{"formula": "methylated a-SiO2 (SiOCH model) with 2.8 Si-CH3 and 1.4 OH per nm²", "case": "NH3 adsorbed on a full inhibitor layer of bis(dimethylamino)dimethylsilane (bound by SiMe2(NMe2)2 + H* → SiC4H12N* + C2H7N; 0.7 per nm²), 1.45 nm² cell", "xc": "optB88-vdW//r²SCAN+rVV10", "remark": "r2SCAN+rVV10 missed its lab check on layers' densities and losses; one patch of a glass that a learned potential made; the slab may have a lower form", "adsorption energy for molecular (undissociated) adsorption, negative if favorable [eV]": -0.42}